First-principles data

Task: estimate the TM result for Ta on the Y site in monoclinic YScPt2 in P2_1/m (1 out of 8).
Answer: N(E) within ~0.4 eV of EF 0.532 states/eV per atom

Task: estimate the AM05 result for hexagonal UPt4B in P6/mmm.
Answer: N(E) within ~0.4 eV of EF 1.503 states/eV per atom, degree of spin polarisation around EF 76.09 % and largest on-site spin moment 2.110 μ_B

Task: estimate the DFT (PBEsol) result for cubic NpCo2 in Fd-3m (remark: doubtful).
Answer: N(E) within ~0.4 eV of EF 2.042 states/eV per atom

Task: estimate the DFT (PBEsol) result for Ti on the Mg site in cubic Mg2VO4 in Fd-3m (1 out of 8).
Answer: N(E) within ~0.4 eV of EF 0.381 states/eV per atom, degree of spin polarisation around EF 97.03 %, total magnetic moment per cell 6 μ_B and largest on-site spin moment 1.142 μ_B

Q: What does hybrid DFT (HSE06) give for Ag on the Co site (12-fold site) in hexagonal Co2Al5 in P6_3/mmc (1 out of 8)?
A: The N(E) within ~0.4 eV of EF is 0.220 states/eV per atom.

Task: estimate the hybrid DFT (HSE06) result for a neutral Ag vacancy (9-fold site) in Ca3Ag4Al7 in P-1 (28-atom cell).
Answer: N(E) within ~0.4 eV of EF 0.303 states/eV per atom

Task: estimate the DFT (PBEsol) result for a neutral vacancy on the Mg sublattice (14-fold site) in rhombohedral Mg4Rh2AuCu in R-3m (32-atom supercell).
Answer: N(E) within ~0.4 eV of EF 0.373 states/eV per atom

Task: estimate the DFT (PBEsol) result for a neutral Hf-on-Al antisite (site 3 of 4) in ScHf2Al9 in P4/mmm (24-atom cell).
Answer: N(E) within ~0.4 eV of EF 0.388 states/eV per atom

Q: What does DFT (PBEsol) give for Cr on the Ti site in AlB2-type TiB2 (x_Cr = 25%)?
A: The N(E) within ~0.4 eV of EF is 0.303 states/eV per atom, the degree of spin polarisation around EF is 7.71 %, the total magnetic moment per cell is 0.762 μ_B and the largest on-site spin moment is 0.737 μ_B.

Task: estimate the hybrid DFT (HSE06) result for Co on the Si site (next to 4 Hf and 4 Si) in monoclinic HfSi2 in C2/c (1 out of 20).
Answer: N(E) within ~0.4 eV of EF 0.244 states/eV per atom

Q: What does SG4 give for Zn2PSb3 in Cmc21?
A: The N(E) within ~0.4 eV of EF is 0.246 states/eV per atom.

Q: What does DFT (r2SCAN) give for neutral N in an interstitial position in orthorhombic SrPd12 in Immm (26-atom supercell)?
A: The N(E) within ~0.4 eV of EF is 1.207 states/eV per atom.